First-principles data

outward migration of hydrogen at the Co/Si-terminated (110) surface of CoSi2, H coverage 9.9 nm⁻² (8 atoms/cell), the most weakly held atom returning from its lowest-energy site at depth ≤2.15 Å to its lowest-energy surface site, the rest remaining adsorbed, no tunneling; r2SCAN+rVV10 + harmonic transition-state theory on rescaled rev-vdW-DF2 geometries and vibrations (remark: not checked against measurements; rough, as the saddle is mainly a motion of other atoms; the saddle leads to a state with another adatom moved); log10 of the rate coefficient in 1/s at 200 °C: 12.6; log10 of the rate coefficient in 1/s at 300 °C: 12.7; log10 of the rate coefficient in 1/s at 400 °C: 12.8